Computed values

Q: What does RPBE ΔSCF on r2SCAN+rVV10 geometries give for a Cl atom (in Cl2Mo; bonded to Mo, and to Cu of the surface; one of 2 alike) of the adsorbed product of the step MoCl3* → MoCl2* + Cl* (earlier: MoCl5 dissociates at its bond to Cl, then the fragment gives Cl to the face) on clean Cu(111) (surface coverage 1.14 nm⁻²) (remark: its lab check passed, but had no case like this; the product may have lower forms)?
A: The core-level Cl 2p3/2 binding energy (from the Fermi level, calibrated to one measured line) is 198.37 eV.

Task: estimate the RPBE ΔSCF on r2SCAN+rVV10 geometries result for a Cl atom (bonded to 3 Mo of the surface; one of 4 alike) of reacted Si2Cl6 (split into 2 × ClSi (on Mo) and 4 × Cl (on Mo)) on clean Mo(110) (surface coverage 0.89 nm⁻²) (remark: its lab check passed, but had no case like this; other products may be lower).
Answer: core-level Cl 2p3/2 binding energy (from the Fermi level, calibrated to one measured line) 199.28 eV